Computed values

PBE+D3(BJ) predicts that a free-standing 2D crystal of MoS$_{3}$TeV (space group Pm) (layer number N = 1) has a net spin moment of 0.00 μ_B/atom.
r2SCAN predicts that the (0001) surface of Mn3Sn (space group P63/mmc) (6.4 Å film) has a net spin moment of 2.47 μ_B/atom.
PBE gives the (110) surface of BeCo (space group Pm-3m) (11.0 Å film) a net spin moment of 0.26 μ_B/atom.
PBE predicts that As$_{4}$HfMn$_{5}$ (space group Cm) has a net spin moment of 1.14 μ_B/atom.
PBE predicts that a film, in (10$\bar{1}$0) orientation, of titanium(II) sulfide (TiS) (approximately 8 Å thick, with Te on the outermost S sites) has a net spin moment of 0.28 μ_B/atom.
PBEsol predicts that RuNbO4 (space group F222) has a net spin moment of 0.04 μ_B/atom.
PBE gives Ag$_{5}$Eu (space group P6/mmm) a net spin moment of 1.19 μ_B/atom.
LDA predicts that CoHfNiSi$_{2}$ (space group I$\bar{4}$m2) has a net spin moment of 0.02 μ_B/atom.
PBEsol gives FePdSn$_{4}$ (space group I422) a net spin moment of 0.19 μ_B/atom.
revPBE gives GdCl3 (space group P63/m) a net spin moment of 1.75 μ_B/atom. As measured, it has a saturation moment per atom of 1.75 μB.
LDA predicts that the (11$\bar{2}$0) surface of NiAs-type chromium antimonide (8.0 Å slab) has a net spin moment of 1.40 μ_B/atom.
PBE gives the (110) surface of B2 CoFe (space group Pm$\bar{3}$m) (6.0 Å slab) a net spin moment of 2.29 μ_B/atom.
LAK gives Co$_{2}$FePd$_{5}$ (space group Pm) a net spin moment of 1.09 μ_B/atom.
PBEsol gives the (110) surface of CrRu$_{2}$Si (space group Fm$\bar{3}$m) (6.2 Å slab) (remark: not the ground state) a net spin moment of 0.45 μ_B/atom.
BLYP gives the (110) surface of C1b MnPtSb (6.6 Å slab) a net spin moment of 1.34 μ_B/atom.
PBE predicts that a film, in (110) orientation, of iron platinum (FePt) (approximately 8 Å thick, with Ni on the outermost Fe sites) has a net spin moment of 1.12 μ_B/atom.
PBE predicts that a free-standing 2D crystal of S$_{2}$Se$_{2}$TiV has a net spin moment of 0.10 μ_B/atom.
AM05 predicts that the (001) surface of alpha-Sr2VO4 (space group I4/mmm) (18.8 Å film) has a net spin moment of 0.11 μ_B/atom.
PBE gives the (001) surface of beta-MnO2 (space group P42/mnm) (5.8 Å film) (remark: not the ground state) a net spin moment of 1.00 μ_B/atom.
PBE gives CoCuNi (space group I4mm) a net spin moment of 0.74 μ_B/atom.
PBE gives the (0001) surface of dhcp cobalt (4.0 Å slab) a net spin moment of 1.70 μ_B/atom.
PBEsol predicts that B$_{4}$CoFe$_{3}$ (space group Imm2) has a net spin moment of 0.51 μ_B/atom.
LDA predicts that the (111) surface of L12 FeNi3 (space group Pm-3m) (4.0 Å film) has a net spin moment of 1.21 μ_B/atom.
PBEsol predicts that a (100) film of Ta4NbC5 (about 9 Å thick ({211} on the underlying cubic axes), with Ti for the outermost Ta) has a net spin moment of 0.05 μ_B/atom.